Crystal, System, Method, Remark, "Change in adsorbate binding energy from the clean surface (positive = weakened, negative = strengthened) [eV]"
CH2OH adsorbed on Ru(0001) precovered with 3.1 Me-amd per nm², "1.59 nm² cell, Me-amd: N,N'-dimethylacetamidinate", r2SCAN+rVV10//rev-vdW-DF2, the same calculation in rev-vdW-DF2 missed its lab check on clean surfaces; the clean surface's cell may differ in width, 0.39